Simulation summary

Pt₂SmSi₂ in P4/nmm, (102) surface by r²SCAN -> vacuum work function 4.3 eV